crystal & system & method & remark & k_ion (Maxwellian electrons, kBT = 2 eV) [m³/s] & k_ion (Maxwellian electrons, kBT = 3 eV) [m³/s] & k_ion (Maxwellian electrons, kBT = 5 eV) [m³/s] & k_ion (Maxwellian electrons, kBT = 10 eV) [m³/s] \\
\hline
gaseous Si(NMe2)(OH) & name: (dimethylamido)(hydroxo)silicon & binary-encounter-Bethe (BEB) theory on G0W0 levels//ωB97X-D3(BJ) & not checked against measurements & 5.1e-16 & 3.5e-15 & 2e-14 & 9.9e-14 \\
gaseous HfCp(OH)2 & name: (cyclopentadienyl)dihydroxohafnium & binary-encounter-Bethe (BEB) theory on G0W0 levels//ωB97X-D3(BJ) & not checked against measurements & 1.9e-15 & 9e-15 & 4.1e-14 & 1.7e-13 \\
gaseous AsOBr & name: bromooxoarsenic & binary-encounter-Bethe (BEB) theory on G0W0 levels//ωB97X-D3(BJ) & not checked against measurements & 2.3e-16 & 2e-15 & 1.3e-14 & 6.8e-14 \\
gaseous PtCl2(tmeda) & name: dichloro(tetramethylethylenediamine)platinum & binary-encounter-Bethe (BEB) theory on Hartree-Fock orbitals with an ωB97M-V threshold & not checked against measurements & 1.1e-15 & 7.7e-15 & 4.5e-14 & 2.2e-13 \\
gaseous ZrF4(AsH3) & name: (arsine)tetrafluorozirconium & binary-encounter-Bethe (BEB) theory on G0W0 levels//ωB97X-D3(BJ) & not checked against measurements & 9.2e-17 & 1.1e-15 & 1e-14 & 6.8e-14 \\
gaseous RuBr2(CO) & name: dibromo(carbonyl)ruthenium & binary-encounter-Bethe (BEB) theory on G0W0 levels//ωB97X-D3(BJ) & not checked against measurements & 5.9e-16 & 4.6e-15 & 2.8e-14 & 1.3e-13 \\
gaseous Mo(tBu)F5 & name: (tert-butyl)pentafluoromolybdenum & binary-encounter-Bethe (BEB) theory on G0W0 levels//ωB97X-D3(BJ) & not checked against measurements & 1.6e-16 & 1.9e-15 & 1.7e-14 & 1.1e-13 \\
gaseous PdMe2(PMe3) & name: dimethyl(trimethylphosphine)palladium & binary-encounter-Bethe (BEB) theory on G0W0 levels//ωB97X-D3(BJ) & not checked against measurements & 1.5e-15 & 9.2e-15 & 4.9e-14 & 2.2e-13 \\